{"formula": "a-B40Mo31W19Si10", "xc": "r2SCAN meta-GGA", "remark": "a learned potential made the glass", "Kubo-Greenwood resistivity at room temperature [μΩ-cm]": 179}
{"formula": "Zr62Nb22P10Si6 amorphous alloy", "xc": "r2SCAN meta-GGA", "remark": "a learned potential made the glass", "Kubo-Greenwood resistivity at room temperature [μΩ-cm]": 168}
{"formula": "Ti46P24Ta15Zr15 amorphous alloy", "xc": "r2SCAN meta-GGA", "remark": "a learned potential made the glass", "Kubo-Greenwood resistivity at room temperature [μΩ-cm]": 201}
{"formula": "Mo72Al28 amorphous alloy", "xc": "r2SCAN meta-GGA", "remark": "a learned potential made the glass; some cells are partly ordered", "Kubo-Greenwood resistivity at room temperature [μΩ-cm]": 145}
{"formula": "Ni67Ca16P12W5 amorphous alloy", "xc": "r2SCAN meta-GGA", "remark": "a learned potential made the glass", "Kubo-Greenwood resistivity at room temperature [μΩ-cm]": 186}
{"formula": "amorphous Zr50N31Al19", "xc": "r2SCAN meta-GGA", "remark": "a learned potential made the glass", "Kubo-Greenwood resistivity at room temperature [μΩ-cm]": 287}
{"formula": "Ni60Hf31Ta9 amorphous alloy", "xc": "r2SCAN meta-GGA", "remark": "a learned potential made the glass; some cells are partly ordered", "Kubo-Greenwood resistivity at room temperature [μΩ-cm]": 176}
{"formula": "W76Ni24 amorphous alloy", "xc": "r2SCAN meta-GGA", "remark": "a learned potential made the glass; some cells are partly ordered", "Kubo-Greenwood resistivity at room temperature [μΩ-cm]": 141}
{"formula": "amorphous Ni50Ta30B20", "xc": "r2SCAN meta-GGA", "remark": "a learned potential made the glass", "Kubo-Greenwood resistivity at room temperature [μΩ-cm]": 184}
{"formula": "W64Ta36 amorphous alloy", "xc": "r2SCAN meta-GGA", "remark": "a learned potential made the glass; some cells are partly ordered", "Kubo-Greenwood resistivity at room temperature [μΩ-cm]": 142}
{"formula": "W79Si21 amorphous alloy", "xc": "r2SCAN meta-GGA", "remark": "a learned potential made the glass; some cells are partly ordered", "Kubo-Greenwood resistivity at room temperature [μΩ-cm]": 164}
{"formula": "amorphous Ti70Ca24W6", "xc": "r2SCAN meta-GGA", "remark": "a learned potential made the glass; the alloy has partly unmixed", "Kubo-Greenwood resistivity at room temperature [μΩ-cm]": 214}
{"formula": "Zr59Ta34Ni7 amorphous alloy", "xc": "r2SCAN meta-GGA", "remark": "a learned potential made the glass", "Kubo-Greenwood resistivity at room temperature [μΩ-cm]": 142}
{"formula": "Ti43Zr30Si27 amorphous alloy", "xc": "r2SCAN meta-GGA", "remark": "a learned potential made the glass", "Kubo-Greenwood resistivity at room temperature [μΩ-cm]": 199}
{"formula": "Mo79Ge21 amorphous alloy", "xc": "r2SCAN meta-GGA", "remark": "a learned potential made the glass; some cells are partly ordered", "Kubo-Greenwood resistivity at room temperature [μΩ-cm]": 144}
{"formula": "amorphous Zr63Ti24Al13", "xc": "r2SCAN meta-GGA", "remark": "a learned potential made the glass", "Kubo-Greenwood resistivity at room temperature [μΩ-cm]": 163}